Task: estimate the AM05+SOC result for tetragonal N2 Ta1 Zn1 (P4/mmm).
Answer: DOS near E_F (about ±0.2 eV) 0.202 states/eV per atom and Fermi velocity averaged over the Fermi surface 8.084 10⁵ m/s

Q: What does PET-OMat-S (machine-learned potential) give for La2AuSi3 (P-6m2) (remark: without LO-TO splitting)?
A: The highest phonon wavenumber at q = 0 (without LO–TO splitting) is 321 1/cm.